First-principles data

RbNiInCl6 in P312 / r2SCAN+U+rVV10 / net spin moment: 0.22 μ_B/atom